Calculated properties

| crystal | symmetry | theory | crystal density [g/cm^3] | formation energy with respect to competing phases [meV per atom] | E_coh [eV atom⁻¹] | N(EF) [per eV per atom] |
|---|---|---|---|---|---|---|
| KAu4In4 | P42/nmc | r²SCAN+rVV10 | 9.75 | 18 | 3.25 | 0.42 |